DFT results

We ran PBEsol on AuAg₄In (P3m1) and found that its bulk modulus is 109 GPa.
When BaCaSbF (P4/nmm) is calculated with HSE06, the calculated E_g^dir is 1.923 eV.
When AlB₄N₅ (I-4m2) is calculated with evGW0@r2SCAN, the calculated E_g^dir is 5.329 eV.
We ran HLE16 on Mg2Hg2SeTe3 (P-4m2) (remark: doubtful) and found that its mean high-frequency relative permittivity is 6.494 and its polarization-averaged long-wavelength refractive index is 2.548.
We ran PBEsol on LaScSb (I4/mmm) and found that its volume per atom is 27.7 Å³/atom.
When AuSi (Immm) is calculated with HSEsol, the lowest optical-branch frequency at the BZ center (negative for an imaginary mode) is 41.82 cm-1.
We ran PET-MAD-S 1.6 (machine-learned potential) on FrPbF₃ (R3c) (remark: doubtful) and found that its bulk modulus is 47 GPa.
We ran PBEsol on Sr₆AsN (C2/m) and found that its lowest optical-branch frequency at the BZ center (negative for an imaginary mode) is 52.18 cm-1.
When Ga₂Al₃N₅ (R3m) (-1.2% isotropic strain within the (0001) plane) is calculated with PBEsol, the energy difference ΔE with respect to the unstrained lattice is 4.840 meV/atom and the half-trace of the in-plane stress tensor (compression negative) is -5.925 GPa.
When Co₂GaAl (P4/mmm) is calculated with WC, the calculated band gap is 0.00 eV.
We ran PBEsol on B₅P₃AsSb (R3m) and found that its volume per atom is 13.1 Å³/atom.
When Sn₂AsSe (R-3m) (in the Sn₂AsTe lattice) is calculated with HISS, the average DOS within approximately ±0.2 eV of the Fermi level is 0.476 states/eV per atom and the mean magnitude of the group velocity on the Fermi surface is 7.096 10⁵ m/s.
When YAuO₂ (R-3m) is calculated with DD-RSH-CAM, the calculated E_g^dir is 4.423 eV and the median photon energy of the optical transitions is 8.495 eV.
When ScNiAl2 (Cmcm) is calculated with r2SCAN, the volume per atom is 15.8 Å³/atom.
We ran PET-OMat-S (machine-learned potential) on NaAuBaTe₂ (P2/c) and found that its formation enthalpy is -1.04 eV/atom.
When CuSiBiS (R3m) is calculated with r2SCAN, the hole effective mass (harmonic mean over directions) is 0.161 m0.
We ran LAK on SrMgTi₂SnO₈ (Cm) (remark: doubtful: it includes the strain energy of another functional's geometry) and found that its formation enthalpy is -2.95 eV/atom.
Measurements on MnSe (NaCl type, Fm-3m) find a band gap of 2.5 eV. When MnSe (Cmc2₁) is calculated with optB88-vdW+U+SOC, the calculated band gap is 2.52 eV.
We ran PBEsol on Y3Al (Pm-3m) (remark: without LO-TO splitting) and found that its highest-frequency Γ mode without LO–TO splitting is 190 cm-1.
When BaV₂O₆ (Pbam) is calculated with PBEsol (remark: without LO-TO splitting), the highest-frequency Γ mode without LO–TO splitting is 959 cm-1.
When ZnPbSSe (P-6m2) is calculated with B1WC, the calculated band gap is 0.78 eV.
We ran PBEsol on Sr₂PdAuN (P4/mmm) and found that its average DOS within approximately ±0.2 eV of the Fermi level is 0.281 states/eV per atom, its G_H is 35.34 GPa, its Young's modulus (Voigt–Reuss–Hill average) is 90.37 GPa, its C11 is 113.4 GPa, its C12 is 25.71 GPa and its C13 is 38.49 GPa.
In the lab, ZnSiAs2 (chalcopyrite, I-42d) at ambient pressure shows a band gap of 1.7 eV (298 K). We ran evGW0@PBEsol on chalcopyrite ZnSiAs₂ (I-42d) (at 3 gigapascals) and found that its calculated band gap is 1.38 eV.
When NaBaSb (P4/nmm) is calculated with PET-OMat-S (machine-learned potential), the lowest optical-branch frequency at the BZ center (negative for an imaginary mode) is 54.12 cm-1, the mean phonon thermal conductivity κ_ph at a temperature of 300 K is 1.922 W/mK, the 300 K lattice thermal conductivity (LTC) transverse to the c axis is 2.103 W/mK, the c-axis lattice thermal conductivity at 300 K is 1.560 W/mK and the orientation-averaged phonon thermal conductivity at 300 K for isotopically pure material is 1.929 W/mK.
When ScCu₂ (P6/mmm) is calculated with r2SCAN-L, the average DOS within approximately ±0.2 eV of the Fermi level is 0.722 states/eV per atom and the mean magnitude of the group velocity on the Fermi surface is 4.544 10⁵ m/s.
When Sr₄ZnO₅ (I4) is calculated with HSE06, the volumetric mass density is 5.199 g/cc, the ⟨d_NN⟩ is 2.316 Å, the a is 7.830 Å, the c lattice constant is 5.166 Å and the mean distance between the strontium site and the 6 closest atoms is 2.546 Å.
We ran r2SCAN on GeSi₆C (P-42m) (in the SnSi₆C lattice) and found that its ⟨d_NN⟩ is 2.187 Å and its mean distance between the germanium site and the 4 closest atoms is 2.406 Å.
When Zr₄Hf₃TiGe₄ (I-42m) is calculated with r2SCAN, the volume per atom is 19.5 Å³/atom.
When LaMo₂Sn₂C (P4/mmm) is calculated with PET-OMAD-S (machine-learned potential), the lowest optical-branch frequency at the BZ center (negative for an imaginary mode) is -64.09 cm-1.
We ran PET-MAD-S 1.6 (machine-learned potential) on Ti4AlAsN2 (P-6m2) (remark: without LO-TO splitting) and found that its highest-frequency Γ mode without LO–TO splitting is 567 cm-1.
We ran HSE06 on CoPt8 (I4/mmm) (at 15 GPa) and found that its magnetic moment per atom is 0.50 μB per atom.
When ZrSnO₄ (Cmmm) (at 8 gigapascals) is calculated with HSE06, the lowest optical-branch frequency at the BZ center (negative for an imaginary mode) is 98.52 cm-1.